Simulation summary

Task: estimate the PBEsol on r2SCAN+rVV10 geometries result for an unsupported 6-cation-layer HfO2 (110) slab cleaved from the tetragonal P42/nmc phase (indexed on a 3.6 × 3.6 × 5.2 Å cell, with 1 × (3 O replaced by 2 N) on each face per 26 Å² cell) (remark: not checked against measurements; it may have no barrier to the lower form; the bare film was held to its symmetry; only metastable).
Answer: formation energy from the clean slab per 2 N substituted for 3 O (NH3 consumed, H2O released, negative if exothermic) 4.279 eV

Q: What does PBEsol on r2SCAN+rVV10 geometries give for a free-standing (011) film of 8 cation layers cut from polar orthorhombic (Pca21) Hf0.5Zr0.5O2 (polar axis c, Hf and Zr in alternate planes, 1×2 cell, with 1 × (O²⁻ added on the positive face and O²⁻ taken off on the negative face) per 75 Å² cell) (remark: not checked against measurements; rough, as the bare film leaves this phase)?
A: The per-pair energy of adding charges to the surfaces of the bare film (negative means energetically favourable) is 2.502 eV.

Q: What does one-shot HSE06 on r2SCAN+rVV10 orbitals and geometries give for an unsupported (111) nanosheet comprising 5 cationic layers of orthorhombic Pca21-ZrO2 (polar axis c, with 5 H2O taken up on each face per 46 Å² cell) (remark: the same calculation in r2SCAN+rVV10 missed its lab check; includes the effect of the field from its faces' net charge)?
A: The total-energy change on adsorption per H2O added to the pristine slab (negative if stabilizing) is -0.873 eV.